Simulation summary

[HISS] oxygen-vacancy–hydrogen complex near the interface of m-HfO2(001) grown on a-SiO2, 2.5 Å into the monoclinic HfO2 from interface 1 (remark: one site in one model; a nearby site is lower; a lower state of another sort isn't counted; includes a wider rearrangement of the stack; the same calculation in HSE06 missed its lab check): defect level (+1/-1) measured from the valence band edge of monoclinic HfO2 = 5.25 eV